r2SCAN+rVV10 run on rearranged configuration of clean monoclinic HfO2(001) after HF adsorption at 8.5 molecules/nm², 1.05 nm² cell (remark: a rebuilt layer, which a real surface needn't reach) finished: change in vacuum level on surface modification, aligned to the potential in the slab interior = -0.49 eV
RPBE//r2SCAN+rVV10 run on initially bare Si(100), with buckled dimers (p(2×2)), after adsorbing 3.4 HF per nm², 1.18 nm² cell (remark: r2SCAN+rVV10 missed its lab check on level shifts) finished: change in vacuum level on surface modification, aligned to the potential in the slab interior = 0.41 eV